First-principles data

According to rev-vdW-DF2, Sb on B's site beside an adatom of H in free-standing monolayer h-BN (remark: depends on the cell's size; not checked against measurements) has a formation energy when neutral (from solid Sb, H2 gas and α-B) of 5.01 eV. At the rev-vdW-DF2 level, an adsorbed F atom on suspended monolayer MoS2 (2H phase) under 2% biaxial compression (remark: not checked against measurements) shows a zero-charge defect formation energy, F2 gas reservoir of -0.53 eV. According to r2SCAN+rVV10, the Se_S–V_S complex with the vacancy across the layer in free-standing monolayer 2H-WS2 (remark: not checked against measurements) has an E_f (q = 0) vs. solid Se and α-S of 3.62 eV. According to rev-vdW-DF2, substrate-free 1L-InSe with one adsorbed S atom (remark: not checked against measurements) has a neutral defect formation energy (α-sulfur reference) of 1.09 eV. At the HSE06 level, Sn-site Si in free-standing SnO single layer (remark: the same atoms are lower as another defect; a lower bound, as the guest's own compounds aren't counted; not checked against measurements) shows a formation energy of the neutral defect under Sn-rich conditions, with μ_Si referenced to diamond-structure Si of -0.96 eV and a formation energy of the neutral defect under O-rich conditions, with μ_Si referenced to diamond-structure Si of -3.31 eV. According to rev-vdW-DF2, NO_S in free-standing monolayer 1T-HfS2 (remark: a lower bound, as the guest's own compounds aren't counted; not checked against measurements) has a formation energy of the neutral defect under Hf-rich conditions, with N from N2 gas and O from O2 gas of -3.35 eV and a formation energy of the neutral defect under S-rich conditions, with N from N2 gas and O from O2 gas of -0.99 eV. According to HSE06, substrate-free 1L 2H-MoTe2 with one Ge adatom (remark: not checked against measurements) has a formation energy when neutral (from diamond-structure Ge) of 2.74 eV. According to r2SCAN+rVV10, substrate-free 1L-GaSe with one adsorbed K atom (remark: depends on the cell's size; not checked against measurements) has an uncharged-defect formation energy (μ_K from bulk bcc K) of -0.27 eV. According to rev-vdW-DF2, Pb_W defect in a free-standing 2H-WSe2 monolayer (remark: not checked against measurements) has a ΔEf(q = 0) with μ_Pb from fcc Pb and μ_W from bcc W of 5.15 eV. According to HSE06, substrate-free 1L 2H-MoSe2 with one Br adatom (remark: not checked against measurements) has a neutral defect formation energy relative to bulk Br of 0.63 eV. At the HSE06 level, Al on Ge's site in free-standing monolayer GeSe (puckered) (remark: a lower bound, as the guest's own compounds aren't counted; not checked against measurements) shows a formation energy at q = 0 under germanium-rich conditions with face-centered cubic aluminum as the Al source of -0.60 eV and a formation energy at q = 0 under selenium-rich conditions with face-centered cubic aluminum as the Al source of -0.96 eV. At the HSE06 level, Se_S point defect in a free-standing Cairo-pentagonal PdS2 monolayer (remark: a hybrid suits the metal reservoir poorly; not checked against measurements) shows an E_f (q = 0) vs. solid Se and α-S of 0.05 eV.